First-principles data

## La3Al15Ge5O37 in Cc
PBEsol results
remark: doubtful: the cell isn't fully relaxed
transverse speed of sound in a polycrystal: 3.472 km/s
elastic Debye temperature: 531.3 K

## Ge2H4O2SSe in Pc, at 1 GPa
rVV10 results
calculated band gap: 1.82 eV

## VNi in P4/mmm
PBEsol results
lowest optical phonon at the zone centre (negative if imaginary): 206.6 cm⁻¹

## C6H6Te6 in P21/c
r2SCAN+SOC results
remark: doubtful
hole mass (harmonic mean over directions): 1.346 m_e

## La-Pd compound La3Pd2 in I4/mmm
SevenNet-l3i5 (machine-learned potential) results
remark: doubtful: it relaxed to a cell whose proportions differ from the given one's by over 8%
energy of formation: -0.63 eV/atom

## Tl-Al compound Tl8Al in I4/mmm
mBEEF results
density of states within about 0.2 eV of the Fermi level: 0.479 states/eV per atom

## FeCo2Ni2 in R3m, +0.75% biaxial strain in the (0001) plane
PBEsol results
strain normal to the (0001) plane: -0.381 %

## Sr-Ag-Bi compound Sr2AgBi in P4/mmm, P4/mmm (form 1) before relaxation
PBEsol results
density of states within about 0.2 eV of the Fermi level: 0.479 states/eV per atom
mean Fermi velocity: 7.110 10⁵ m/s

## Co5Ni in Cmmm, +0.8% uniaxial strain along [100]
v2-sregTM results
net moment: 1.55 μB/atom

## TiTa2Mo in F-43m
LAK results
density of states within about 0.2 eV of the Fermi level: 1.475 states/eV per atom
mean Fermi velocity: 4.414 10⁵ m/s
energy relative to the Immm structure: 90.16 meV/atom

## Zn2SnPbAs2Sb2 in Ama2
r²SCAN results
density: 6.083 g/cm³
mean distance to the nearest neighbour: 2.570 Å
lattice constant a: 8.646 Å
lattice constant b: 8.687 Å
lattice constant c: 12.36 Å

## Pt3CoCu6Al2 in Cm
HSE03 results
density of states within about 0.4 eV of the Fermi level: 0.249 states/eV per atom
spin polarisation near the Fermi level: -1.66 %
largest spin moment on one atom: 2.091 μB